First-principles data

HfVMo₁₄ (Cmmm), neutral Mo monovacancy (site 6 of 6), 32-atom cell; r2SCAN+D3(BJ)-ATM; density of states within about 0.4 eV of the Fermi level 0.606 states/eV per atom
SnGe₃Si₂N₈ (C2/m), neutral N monovacancy (next to 1 Ge, 2 Si and 1 Sn), 28-atom cell; HSE06 hybrid DFT; calculated widest gap near the Fermi level 1.743 eV; calculated gap between filled and empty levels 0.000 eV
Cs2SeCl6 (Fm-3m), (110) surface, 7.3 Å film; DFT (PBEsol); ionization energy 6.78 eV
L12 Fe₃Pt (Pm-3m), Pd replacing Pt, 1 in 8; r2SCAN+rVV10; substitution energy 0.66 eV
BiGaO₃ (P2₁/c), (001)-oriented surface, 11.3 Å film; HISS+SOC; ionization energy 6.91 eV
Hf5Ge3 (P63/mcm), Ru substituting for Hf (15-fold site), 1 in 20; r2SCAN+SOC (remark: doubtful: it includes the strain energy of another functional's geometry); substitution energy 1.74 eV
Ga₂Al₄P₃Sb₃ (P-4m2), neutral Al monovacancy (site 2 of 2), 24-atom cell, from the pure elements; r2SCAN meta-GGA; defect formation energy 3.40 eV
Zr₃NO (R-3), (0001)-oriented surface, 5.2 Å film; DFT (PBEsol); work function 4.36 eV
Y₂AgSn (P4/mmm); optB88-vdW; elastic constant C33 79.44 GPa; elastic constant C44 34.29 GPa; Poisson's ratio (Hill average) 0.334
Sr₄HfO₆ (R-3c), neutral H in an interstitial position, 44-atom cell; r2SCAN meta-GGA; largest shift of a host atom 0.295 Å
HfAu₅ (C2/m), neutral Au monovacancy (site 2 of 3), 36-atom cell, Au-rich; PET-MAD-S 1.6 (machine-learned potential); defect formation energy 0.93 eV
Co₃PtNi₂ (C2/m); EAM (force field); shear modulus (Hill average) 60.88 GPa; Young's modulus (Hill average) 164.5 GPa; Poisson's ratio (Hill average) 0.351; longitudinal speed of sound in a polycrystal 4.741 km/s; transverse speed of sound in a polycrystal 2.272 km/s; elastic Debye temperature 337.1 K